First-principles data

- Ge18SnC5 (space group P31m): PBE+D3 (remark: doubtful: it includes the strain energy of another functional's geometry) Ge3Sn–Ge3C mixing energy (P3m1 endmembers as reference) 26.18 meV atom⁻¹